| Compound | Space group | Case | Functional | Remark | Result |
|---|---|---|---|---|---|
| Al2ScY5O2 | Amm2 | - | r²SCAN | doubtful: it includes the strain energy of another functional's geometry | heat of formation -1.49 eV atom⁻¹ |
| Al4CN2S | I-42m | - | HSE06 | - | theoretical energy gap 1.82 eV |
| Bi2ZnSe4 | R3m | - | r²SCAN+D3(BJ) | - | heat of formation -0.36 eV atom⁻¹ |
| CdPt5Co4 | P4/mmm | - | LDA | - | net spin moment 0.86 μ_B/atom |
| VTaSe5 | P-1 | - | PET-OMAD-S (machine-learned potential) | - | lowest zone-center optical phonon frequency (negative if imaginary) 61.44 cm⁻¹ |
| dimorphite (As4S3) | Pnma | at 1 GPa | N12 | - | theoretical minimum vertical band gap 1.823 eV |
| Ti2V | Fd-3m | - | PBEsol | - | electronic DOS in a window of about ±0.2 eV centered on the Fermi energy 2.145 states/eV per atom; spin polarization around the Fermi energy -30.97 %; c11 138.6 GPa; c12 105.2 GPa; c44 -7.37 GPa; largest atomic spin magnetic moment 0.472 μ_B |
| Pt2CuPbO6 | Cmmm | - | HSE06 | - | largest atomic spin magnetic moment 0.667 μ_B |
| TiAgAl3 | P3m1 | - | HSE06 | doubtful: it includes the strain energy of another functional's geometry | heat of formation -0.02 eV atom⁻¹ |
| BaCrMoO6 | Cm | on the lattice of CaCrMoO6 | r²SCAN-L | - | net spin moment 0.22 μ_B/atom |
| Zr8Co3Cu | C222 | -1% biaxial strain in the (010) plane | MACE-MPA-0 (machine-learned potential) | - | ΔE vs. the undeformed cell 1.411 meV per atom; average of the two in-plane principal stresses (tension taken as positive) -1.201 GPa |
| CH6N3O4Re | P-1 | at 2 GPa | HSE06+BSE | - | electron–hole binding energy of the lowest direct excitonic state 1.799 eV; power reflection coefficient at 589 nm 9.052 %; refractive index n (λ = 589 nm) 1.861 |